formula & symmetry & functional & result \\
\hline
beta-Mg2P2O7 & C2/m & HSE06 & calculated band gap 7.56 eV \\
NaTmTe$_2$ & R-3m, rhombohedral & r2SCAN+rVV10 & density 6.12 g/cm³; energy above competing phases -109 meV/atom \\
Th$_3$Mn$_2$Ge$_7$ & Cmmm, orthorhombic & r2SCAN & magnetic moment 0.00 μB per atom \\
Ti4OsBi2 & I4/mcm & r2SCAN & bulk modulus 89 GPa \\